PET-OMat-S (machine-learned potential) predicts that Ag2Ni3Sn2 in #12 (+1.5% uniaxial deformation along [010]) has a volume per atom of 17.6 Å³/atom.
GGA-PBEsol predicts that CdF2 in #136 ((001) plane strained biaxially by +1.2%) has an a of 5.182 angstrom, a unit-cell edge length c of 3.475 angstrom, a crystal density of 5.354 g/cm^3, a mean distance to the closest neighbouring atom of 2.242 angstrom, a smallest first-neighbour distance of cadmium of 2.242 angstrom and a distance from Cd to its farthest first-shell neighbor of 2.245 angstrom. Measurements on unstrained CdF2 (Fm-3m) find a density of 6.33 g/cm³ (298 K).